DD-PBE0 on HSE06 geometries predicts that In-site Au in c-indium oxide (charge +1, spin 1/2, on the In site with 6 O at a mean 2.18 Å, about Ci symmetry, nucleus: In with 6 O at 2.11 to 2.23 Å, 3.84 Å from the atom with the most spin, mean of 2 alike) (remark: this charge is never the stable one; the isotropic part lacks core polarization) has an A_iso(¹¹⁵In) of -5.02 MHz and a ¹¹⁵In anisotropic HF coupling A_aniso (A∥ = A_iso + 2A_aniso) of 0.57 MHz.